Computed values

DFT-r2SCAN predicts that a Ga atom (with a share of the trapped electrons; neighbours O at 1.81, 1.83 and 1.96 Å; nearest metal Ga at 2.60 Å; 1.56 Å from the defect) at an O vacancy (charge 0; the missing O was bonded to 2 Ga and 1 Zn; nearest metals Ga at 1.6 Å, Ga at 1.6 Å, Zn at 2.0 Å, Zn at 3.8 Å and In at 3.8 Å) in amorphous InGaZnO4 (remark: not checked against measurements; a learned potential made the glass; with the core hole its sign may differ) has an initial-state Ga 1s binding-energy shift (relative to its element's mean in the defect-free film) of 0.38 eV and an initial-state Ga 1s binding-energy shift (relative to the same atom without the defect) of 0.46 eV.